Computed values

compound; symmetry; case; functional; remark; result
Cd₄MnS₅; I-4; I at the S position (next to 3 Cd and 1 Mn), 1/15 substitution; DFT (PBEsol); doubtful: the moment doesn't fit the electron count, so bands are partly filled on this k-mesh; "total spin moment per cell 14.65 Bohr magnetons; largest on-site spin moment 4.084 Bohr magnetons"
ordered Zr₀.₅Ti₀.₅Mn₂; -; (10-10) thin film, ~12 Å thick; HSEsol; -; calculated energy gap 0.00 eV
CdZn2S2Se; R3m; (11-20) surface, 5.9 Å film; r2SCAN meta-GGA; -; E_vac − E_VBM 6.19 eV
ordered In₀.₃₇₅Ga₀.₆₂₅Se₀.₇₅S₀.₂₅; Pm; Si at the Ga position (site 4 of 5), 1/10 substitution; HISS; -; "calculated max. energy gap near EF 1.253 eV; calculated gap between the highest occupied and lowest unoccupied levels 0.000 eV"
Ca2LaYIr2Zn2; C2; -; SevenNet-l3i5 (machine-learned potential); -; bulk modulus 62 GPa
PdNiGe; P4/nmm; In at the Pd position, 12.5% In substitution; DFT (PBEsol); -; DOS within ~0.4 eV of EF 0.398 states/eV per atom
CaThBr₆; Pmma; -; r²SCAN+D3(BJ); -; V/N 29.2 Å³ per atom
Ba₂ZnBi₂; Cmc2₁; Sn at the Bi position (8-fold site), 1/12 substitution; r2SCAN meta-GGA; -; "lattice parameter a 4.863 Å; length of lattice vector b 18.42 Å; lattice parameter c 8.627 Å; ⟨d⟩ from the doped site to its 2 NNs 2.820 Å; relative variation of the volume per atom 0.091 %"
Co₂PtNi₃; C2/m; -; DFT (PBEsol); -; "DOS within ~0.4 eV of EF 1.230 states/eV per atom; near-EF spin polarization -61.70 %; largest on-site spin moment 1.849 Bohr magnetons"
Sr₂LaCu₉; C2/m; Li at the Cu position (site 3 of 3), 1/27 substitution; HSE06 hybrid DFT; doubtful: it includes the strain energy of another functional's geometry; ΔE_sub 0.11 eV
HfZr5N3; Cmmm; neutral Zr vacancy (site 2 of 4), 36-atom cell; r2SCAN meta-GGA; -; DOS within ~0.4 eV of EF 0.530 states/eV per atom
LiTlSe2; I-42d; (110) surface, 4.2 Å film; HSE06 hybrid DFT; -; calculated energy gap 2.34 eV